Simulation summary

TiCl4 adsorbed on bare monoclinic HfO2(-111), coverage 0.76 per nm², intact / ωB97M-V//r²SCAN+rVV10 (remark: not checked against measurements) / adsorbate binding energy E_b (more negative = stronger binding) -3.31 eV
Hf(OEt)4 adsorbed on TiN(111), with a full layer of O in the places of the next N, and H on one O in three, coverage 0.62 per nm², intact / vdW-DF2 (remark: not checked against measurements; an idealized termination; counts from the monomer, though the vapour can be largely dimers; at best metastable, as a reacted form is lower in r2SCAN+rVV10) / adsorbate binding energy E_b (more negative = stronger binding) -2.00 eV
HBr adsorbed on Mo(110) precovered with 3.6 Br per nm², 1.12 nm² cell / r²SCAN+rVV10//rev-vdW-DF2 (remark: the same calculation in rev-vdW-DF2 missed its lab check on clean surfaces) / adsorption energy ΔE_ads (exothermic negative) -0.61 eV / shift in adsorption energy vs. the clean surface (positive if weaker) -0.03 eV
N2H4 adsorbed on Si(111) with monolayer CH3 termination of the top Si atoms, non-dissociative adsorption, θ = 0.87 nm⁻² / r²SCAN+rVV10 (remark: not checked against measurements) / adsorbate binding energy E_b (more negative = stronger binding) -0.22 eV
TiCl4 adsorbed at the bare (0001) face of α-Al2O3, non-dissociative adsorption, θ = 0.73 nm⁻² / RPBE-D3//r²SCAN+rVV10 (remark: not checked against measurements; partly dissociated, with a bond stretched by over 18%) / adsorbate binding energy E_b (more negative = stronger binding) -3.04 eV
β-Si3N4(0001) with 6.0 F and 6.0 NH per nm² and adsorbed PH3, non-dissociative adsorption, θ = 0.67 nm⁻² / ωB97M-V//r²SCAN+rVV10 (remark: not checked against measurements) / adsorbate binding energy E_b (more negative = stronger binding) -0.32 eV
SiF4 adsorbed on Si0.5Ge0.5(100)-(2×1), with one Cl on each dimer atom, coverage 0.82 per nm², intact / rev-vdW-DF2//r²SCAN+rVV10 (remark: not checked against measurements; one random arrangement of the alloy) / adsorbate binding energy E_b (more negative = stronger binding) -0.14 eV
Si(OEt)4 adsorbed on 4H-SiC(0001), with one OH on each top Si atom, non-dissociative adsorption, θ = 0.56 nm⁻² / r²SCAN+rVV10 in VASP (remark: not checked against measurements; an idealized termination) / adsorbate binding energy E_b (more negative = stronger binding) -0.97 eV
N2O/a-SiO2 (dried surface, strained exposed Si, 1.4 free OH nm⁻²), non-dissociative adsorption, θ = 0.69 nm⁻² / ωB97M-V//r²SCAN+rVV10 (remark: the same calculation in r2SCAN+rVV10 missed its lab check; one small patch, and a learned potential made the glass; the surface is metastable, as it has a lower form) / adsorbate binding energy E_b (more negative = stronger binding) -0.37 eV
cyclo[CH2CH2CH2CH2CH2CH2CH2CH2] surface species on ruthenium (0001) / rev-vdW-DF2 (remark: this method missed its lab check) / adsorption energy ΔE_ads (exothermic negative) -0.86 eV / ΔE_form (ref. CH4(g) and H2(g)) 4.61 eV
CHF3 on clean Ge(100)-p(2×2) with buckled dimers, non-dissociative adsorption, θ = 0.78 nm⁻² / r²SCAN+rVV10 (remark: this method missed its lab check) / adsorbate binding energy E_b (more negative = stronger binding) -0.27 eV
NO on the Si-terminated (110) surface of Mo3Si / rev-vdW-DF2 (remark: this method missed its lab check) / adsorption energy ΔE_ads (exothermic negative) -2.35 eV / formation energy E_f with respect to gaseous NH3, H2O and H2 1.87 eV